DFT results

Pt6Ag3AuCu4 (space group P1)
functional: DFT-HSE06
remark: doubtful: it includes the strain energy of another functional's geometry
excess enthalpy over a mechanical mixture of C2/m Pt3Ag2Cu2 and C2/m Pt3Au2Cu2: -2.202 meV atom⁻¹